rigid-ion Morse (force field) predicts that rutile tin dioxide ((001) biaxial strain, ε = +1%) has a lowest Γ-point phonon frequency excluding acoustic modes (imaginary reported as negative) of 169.7 cm⁻¹.
r²SCAN predicts that Mg$_2$SiO$_4$ (magnesium orthosilicate) [P$\bar{3}$m1] has a lowest Γ-point phonon frequency excluding acoustic modes (imaginary reported as negative) of 155.4 cm⁻¹.
CHGNet 0.3.0 (machine-learned potential) gives rhombohedral germanium telluride ((11$\bar{2}$0) biaxial strain, ε = +0.8%) a lowest Γ-point phonon frequency excluding acoustic modes (imaginary reported as negative) of 39.22 cm⁻¹.
MACE-MPA-0 (machine-learned potential) gives VIr$_2$NbO$_8$ [Imm2] (remark: doubtful: it relaxed to a cell whose proportions differ from the given one's by over 8%) a lowest Γ-point phonon frequency excluding acoustic modes (imaginary reported as negative) of 58.06 cm⁻¹.
PET-MAD-S 1.6 (machine-learned potential) gives omeiite (OsAs2) [Pnnm] a lowest Γ-point phonon frequency excluding acoustic modes (imaginary reported as negative) of 126.7 cm⁻¹.
PBEsol gives BeZnSe$_2$ [P3m1] (+1.5% [1$\bar{1}$00]/[0001] shear strain) a lowest Γ-point phonon frequency excluding acoustic modes (imaginary reported as negative) of 70.88 cm⁻¹.
PBE predicts that a nanosheet of BiSbSe$_3$ has a lowest Γ-point phonon frequency excluding acoustic modes (imaginary reported as negative) of 44.62 cm⁻¹.
r2SCAN+rVV10 predicts that a nanosheet of AlN (aluminum nitride) (biaxially strained in plane by +1.6%) has a lowest Γ-point phonon frequency excluding acoustic modes (imaginary reported as negative) of 450.4 cm⁻¹.
PBEsol gives AuScSe2 [P3m1] (+1.2% biaxial strain in the (11-20) plane) a lowest Γ-point phonon frequency excluding acoustic modes (imaginary reported as negative) of 63.95 cm⁻¹.
PET-OMAD-S (machine-learned potential) predicts that a sheet of WTe2 (-1% biaxial strain in its plane) has a lowest Γ-point phonon frequency excluding acoustic modes (imaginary reported as negative) of 120.5 cm⁻¹.
PBEsol gives ZrMoN$_2$ [P$\bar{3}$m1] a lowest Γ-point phonon frequency excluding acoustic modes (imaginary reported as negative) of 179.6 cm⁻¹.
PBEsol gives LaBi$_2$O$_4$Cl [P4/mmm] (+0.75% [110]/[001] shear strain) a lowest Γ-point phonon frequency excluding acoustic modes (imaginary reported as negative) of 51.04 cm⁻¹.
AM05 gives WSiC$_2$ [P6$_3$mc] a lowest Γ-point phonon frequency excluding acoustic modes (imaginary reported as negative) of 57.28 cm⁻¹.
GFN1-xTB (tight binding) gives HfTi2V2N5 [R-3m] (remark: doubtful: it relaxed to a cell whose proportions differ from the given one's by over 8%) a lowest Γ-point phonon frequency excluding acoustic modes (imaginary reported as negative) of 83.38 cm⁻¹.
EAM (force field) predicts that Mo$_6$PtAl [P$\bar{4}$m2] has a lowest Γ-point phonon frequency excluding acoustic modes (imaginary reported as negative) of 79.40 cm⁻¹.
PBEsol gives KSr2AsI2 [P-6m2] (on the lattice of RbSr2AsI2) a lowest Γ-point phonon frequency excluding acoustic modes (imaginary reported as negative) of 40.22 cm⁻¹.
PBEsol predicts that ordered InP$_{0.25}$As$_{0.75}$ [Pm] has a lowest Γ-point phonon frequency excluding acoustic modes (imaginary reported as negative) of 40.28 cm⁻¹.
PET-OMat-S (machine-learned potential) predicts that GeSc$_2$SeTe$_3$ [Imm2] has a lowest Γ-point phonon frequency excluding acoustic modes (imaginary reported as negative) of -101.9 cm⁻¹.
GFN1-xTB (tight binding) predicts that hcp copper [P6$_3$/mmc] (+3% (11$\bar{2}$0) biaxial strain, out-of-plane dimension fixed) has a lowest Γ-point phonon frequency excluding acoustic modes (imaginary reported as negative) of 50.54 cm⁻¹.
MACE-MPA-0 (machine-learned potential) gives Ir$_2$Sb [Fm$\bar{3}$m] a lowest Γ-point phonon frequency excluding acoustic modes (imaginary reported as negative) of 140.0 cm⁻¹.
r2SCAN+rVV10 gives ordered HfS$_{0.5}$Se$_{1.5}$ [P3m1] ((0001) biaxial strain, ε = +2%) a lowest Γ-point phonon frequency excluding acoustic modes (imaginary reported as negative) of 21.04 cm⁻¹.
PET-OMat-S (machine-learned potential) gives TaGeC2 [P3m1] a lowest Γ-point phonon frequency excluding acoustic modes (imaginary reported as negative) of 40.05 cm⁻¹.
SevenNet-l3i5 (machine-learned potential) predicts that SrHfO$_3$ (strontium hafnate) [R3m] (pressure: 20 GPa) has a lowest Γ-point phonon frequency excluding acoustic modes (imaginary reported as negative) of 72.03 cm⁻¹.
MACE-MPA-0+D3(BJ) (machine-learned potential) gives TlAlSb2 [P-4m2] (on the lattice of InAlSb2) a lowest Γ-point phonon frequency excluding acoustic modes (imaginary reported as negative) of 39.14 cm⁻¹.
PET-OMAD-S+D3(BJ) (machine-learned potential) predicts that CdZn3O4 [P3m1] has a lowest Γ-point phonon frequency excluding acoustic modes (imaginary reported as negative) of 41.87 cm⁻¹.
rVV10 gives WSnS3Te [P21/m] a lowest Γ-point phonon frequency excluding acoustic modes (imaginary reported as negative) of 16.84 cm⁻¹.
PET-OMat-S (machine-learned potential) predicts that Re$_2$Pt$_2$SnSb [R3m] has a lowest Γ-point phonon frequency excluding acoustic modes (imaginary reported as negative) of 33.64 cm⁻¹.
PBEsol gives LuHf$_2$Zr [Pmm2] a lowest Γ-point phonon frequency excluding acoustic modes (imaginary reported as negative) of 69.12 cm⁻¹.
PET-OMat-S (machine-learned potential) gives Ce$_2$GaSb$_4$As [I4mm] a lowest Γ-point phonon frequency excluding acoustic modes (imaginary reported as negative) of 45.73 cm⁻¹.
PET-OMat-S+D3(BJ) (machine-learned potential) gives ordered Cd$_{0.5}$Hg$_{0.5}$Te [P3m1] ((0001) biaxial strain, ε = +1%) a lowest Γ-point phonon frequency excluding acoustic modes (imaginary reported as negative) of 20.88 cm⁻¹.
PBE gives CuPt-ordered In$_{0.5}$Ga$_{0.5}$Sb [R3m] a lowest Γ-point phonon frequency excluding acoustic modes (imaginary reported as negative) of 36.96 cm⁻¹.
PBE predicts that Co$_2$NiSi$_6$ [I4/mmm] (+2.4% (001) biaxial strain, out-of-plane dimension fixed) has a lowest Γ-point phonon frequency excluding acoustic modes (imaginary reported as negative) of 130.1 cm⁻¹.